Simulation summary

compound	symmetry	method	remark	top optical phonon [cm-1]
PtPdAuCd	P2/m	PET-OMat-S (machine-learned potential)	without LO-TO splitting	183